{"formula": "TlAl15Sn8O32", "sg": "P1", "xc": "r2SCANh", "net spin moment [μB/atom]": 0.00}
{"formula": "triclinic YAlI6", "sg": "P-1, no. 2", "xc": "r2SCAN+rVV10", "net spin moment [μB/atom]": 0.00}
{"formula": "trigonal Bi4InSe7", "sg": "P-3m1, no. 164", "xc": "rev-vdW-DF2", "net spin moment [μB/atom]": 0.00}
{"formula": "SiC", "sg": "P3", "xc": "r2SCAN", "net spin moment [μB/atom]": 0.00}